{"compound": "Si₀.₅Ge₀.₅(100)(2×1) surface with one hydrogen atom bonded to each end of every dimer", "system": "surface Ge atom (bonded to H and 2 Ge, and to C of the adsorbate; 0.1 Å above the adsorbate-free surface's top heavy atom) beside reacted C2H2 (inserted into a surface Ge-Si bond), coverage 0.82 per nm²", "method": "HSE06 ΔSCF on r²SCAN+rVV10 geometries", "remark": "one random arrangement of the alloy; a 3p hole stands in for the 3d one; other products may be lower", "E_B(Ge 3d5/2) (adsorbate-free surface E_vac = 0, calibrated to one experimental line) [eV]": 34.09, "Ge 3d5/2 chemical shift referenced to the substrate's own Ge 3d5/2 line [eV]": 0.40}
{"compound": "p(2×2) asymmetric-dimer reconstruction of clean Ge(100)", "system": "surface Ge atom (bonded to 3 Ge, and to C of the adsorbate; 0.6 Å below the adsorbate-free surface's top heavy atom) beside intact adsorbed pyrrole, coverage 0.78 per nm²", "method": "r²SCAN ΔSCF on r²SCAN+rVV10 geometries", "remark": "a 3p hole stands in for the 3d one", "E_B(Ge 3d5/2) (adsorbate-free surface E_vac = 0, calibrated to one experimental line) [eV]": 34.07, "Ge 3d5/2 chemical shift referenced to the substrate's own Ge 3d5/2 line [eV]": 0.27, "initial-state component of the Ge 3d5/2 binding energy shift with respect to the substrate line [eV]": 0.23, "screening component of the substrate-referenced germanium 3d5/2 binding-energy shift [eV]": 0.04}